Formula & Symmetry & Method & Resistivity at 300 K of a square wire 8 nm wide in r2SCAN [μΩ cm] \\
\hline
B19 Mg$_{0.5}$Cd$_{0.5}$ & - & DFT (r2SCAN) & 14.7 \\
LaAu2Al3 & P6/mmm & DFT (r2SCAN) & 25.7 \\